DFT results

compound; system; functional; remark; result
gas-phase dissociative electron attachment e⁻ + Hdmae → CH2NMe2 + CH2OH⁻; parent molecule: 2-dimethylaminoethanol; B2GP-PLYP-D3(BJ)//ωB97X-D3(BJ); not checked against measurements; thermochemical reaction threshold ΔE(0 K) 3.57 eV
In-Zn-O in the amorphous phase (In:Zn at. ratio 1:1); "Zn atom (bonded to 4 O; 3.87 Å from the defect) at an O vacancy (charge +2; the missing O was bonded to 1 In and 3 Zn; nearest metals Zn at 2.0 Å, Zn at 2.2 Å, Zn at 2.5 Å, In at 2.6 Å and Zn at 3.4 Å)"; LAK on r2SCAN geometries; "such values missed their lab check; a learned potential made the glass"; ⁶⁷Zn C_Q 11.5 MHz
amorphous In-Ga-Zn oxide (In:Ga:Zn = 4:1:1); defect-free; HSE06 on r2SCAN geometries; "such values missed their lab check; a learned potential made the glass"; "mean absolute ¹⁷O quadrupolar coupling constant C_Q averaged over 4 quenched samples 3.38 MHz; ¹⁷O NMR quadrupolar coupling C_Q (mean absolute value, minimum over 4 melt-quench models) 3.12 MHz; mean absolute ¹⁷O quadrupolar coupling constant C_Q (maximum of 4 quenched samples) 3.55 MHz; scatter (1σ) of the mean size of the quadrupole coupling C_Q of ¹⁷O (over 4 quenched samples) 0.18 MHz; mean size of the quadrupole coupling C_Q of ⁶⁷Zn (mean over 4 quenched samples) 24.6 MHz; mean size of the quadrupole coupling C_Q of ⁶⁷Zn (lowest of 4 quenched samples) 22.0 MHz"
5L WSe2 (AbA/BaB/AbA/BaB/AbA stacking); stacking notation starts at the bottom, capitals mark anions; r2SCAN+rVV10; not checked against measurements; "difference in mean electrostatic potential at the atomic sites (layer 2 minus layer 1, counted from the bottom) 7.1 mV; 2D electron density gained by layer 2 from layer 1 beneath it -0.10 ×10¹² cm⁻²; difference in mean electrostatic potential at the atomic sites (layer 3 minus layer 2, counted from the bottom) 0.2 mV; 2D electron density gained by layer 3 from layer 2 beneath it 0.00 ×10¹² cm⁻²; difference in mean electrostatic potential at the atomic sites (layer 4 minus layer 3, counted from the bottom) -0.2 mV; 2D electron density gained by layer 4 from layer 3 beneath it 0.00 ×10¹² cm⁻²"